DFT results

Formula, Symmetry, Functional, Volume [Å³ per atom]
Re7Os, P-6m2, SG4, 14.5